DFT results

Within r2SCAN+D3(BJ), Ba3Mg3Sb2AsH3 (R3, No. 146) is found to have a directional harmonic mean hole mass ⟨1/m_h*⟩⁻¹ of 0.619 m₀.
SrLaPSe (R3m) was studied in PBEsol, where its directional harmonic mean hole mass ⟨1/m_h*⟩⁻¹ equals 0.578 m₀, its G_VRH equals 35.68 GPa, its E_VRH equals 88.76 GPa, its C11 equals 106.2 GPa and its C12 equals 31.15 GPa.
Within TASK, Cd3MgSTe3 (P3m1, No. 156) is found to have a directional harmonic mean hole mass ⟨1/m_h*⟩⁻¹ of 0.387 m₀.
Y2ScInN4 (Pmmm) was studied in r2SCAN, where its directional harmonic mean hole mass ⟨1/m_h*⟩⁻¹ equals 0.437 m₀.
copper aluminum ditelluride (Pm, No. 6) was studied in r2SCAN+D3(BJ)-ATM+SOC, where its directional harmonic mean hole mass ⟨1/m_h*⟩⁻¹ equals 0.366 m₀.
CaSrMgMoO6 (F-43m, No. 216) was studied in PBEsol (remark: doubtful), where its directional harmonic mean hole mass ⟨1/m_h*⟩⁻¹ equals 1.306 m₀.
AlB2P2Sb (P3m1) was studied in BEEF-vdW, where its directional harmonic mean hole mass ⟨1/m_h*⟩⁻¹ equals 0.286 m₀, its G_VRH equals 74.83 GPa, its E_VRH equals 179.7 GPa, its C11 equals 199.2 GPa and its C12 equals 46.90 GPa.
K2PF5 (I4mm, No. 107) was studied in r2SCAN (remark: doubtful), where its directional harmonic mean hole mass ⟨1/m_h*⟩⁻¹ equals 4.442 m₀.
Within r2SCAN, AgCuAsO4 (I-4, No. 82) is found to have a directional harmonic mean hole mass ⟨1/m_h*⟩⁻¹ of 1.357 m₀ and a maximum atom-resolved spin moment of 0.660 μB.
Within PBEsol, LiAgPb2Br6 (R3, No. 146) (remark: doubtful) is found to have a directional harmonic mean hole mass ⟨1/m_h*⟩⁻¹ of 2.175 m₀.
Within HSE06, ZnHgSeTe (Cm, No. 8) is found to have a directional harmonic mean hole mass ⟨1/m_h*⟩⁻¹ of 0.147 m₀.
B2NP (I-42d) was studied in r2SCAN, where its directional harmonic mean hole mass ⟨1/m_h*⟩⁻¹ equals 0.817 m₀.
Rb2CdI3Cl (Immm, No. 71) was studied in r2SCAN+D3(BJ), where its directional harmonic mean hole mass ⟨1/m_h*⟩⁻¹ equals 1.371 m₀.
Within r2SCAN, Mg2Ge4Te3Se3 (Cm, No. 8) is found to have a directional harmonic mean hole mass ⟨1/m_h*⟩⁻¹ of 0.330 m₀.
Within r2SCAN+SOC, Na2InScSeS3 (Pm, No. 6) is found to have a directional harmonic mean hole mass ⟨1/m_h*⟩⁻¹ of 0.559 m₀.
Mg3ZnGe4O12 (C2) was studied in rMS-RPBEl, where its directional harmonic mean hole mass ⟨1/m_h*⟩⁻¹ equals 2.001 m₀.
Within r2SCAN+D3(BJ)-ATM+SOC, Hf3S5Se (R3, No. 146) is found to have a directional harmonic mean hole mass ⟨1/m_h*⟩⁻¹ of 0.459 m₀.
MgPb3O4 (P-43m) was studied in PBEsol+D3, where its directional harmonic mean hole mass ⟨1/m_h*⟩⁻¹ equals 1.012 m₀.
Within rMGGAC, Ga2Al3N5 (Imm2, No. 44) (remark: doubtful: the run may have ended in a false, metastable or unconverged electronic or spin state) is found to have a directional harmonic mean hole mass ⟨1/m_h*⟩⁻¹ of 0.917 m₀.
Within LDA (VWN), SnBiO2Cl (I4mm) (remark: doubtful) is found to have a directional harmonic mean hole mass ⟨1/m_h*⟩⁻¹ of 2.694 m₀.
aluminum niobate (F-43m, No. 216) was studied in PBEsol (remark: doubtful), where its directional harmonic mean hole mass ⟨1/m_h*⟩⁻¹ equals 2.344 m₀.
Within LDA, Ir4As4TeSe3 (R3, No. 146) is found to have a directional harmonic mean hole mass ⟨1/m_h*⟩⁻¹ of 0.474 m₀.
Within SG4, LiCuTe (F-43m, No. 216) is found to have a directional harmonic mean hole mass ⟨1/m_h*⟩⁻¹ of 0.235 m₀, a G_VRH of 22.85 GPa, an E_VRH of 60.05 GPa, a C11 of 74.46 GPa and a C12 of 43.47 GPa.
LiTaPtZn (F-43m) was studied in LDA, where its directional harmonic mean hole mass ⟨1/m_h*⟩⁻¹ equals 0.297 m₀.